{"formula": "HfTi2C3", "sg": "Immm", "xc": "r2SCAN meta-GGA", "rigidity modulus [GPa]": 187, "tensile modulus [GPa]": 450, "Poisson's ratio ν": 0.20, "theoretical density [g/cm3]": 7.83, "bulk modulus of elasticity [GPa]": 252, "universal elastic anisotropy index": 0.01}
{"formula": "Ni₄BP", "sg": "P4/mmm, No. 123", "xc": "r2SCAN meta-GGA", "Ni 3d orbital occupancy per atom": 8.8, "Ni 3d-band center vs. E_F (occupied states) [eV]": -2.71, "B 2p orbital occupancy per atom": 2.8, "B 2p-band center vs. E_F (occupied states) [eV]": -4.63, "P 3p orbital occupancy per atom": 3.8, "P 3p-band center vs. E_F (occupied states) [eV]": -5.99}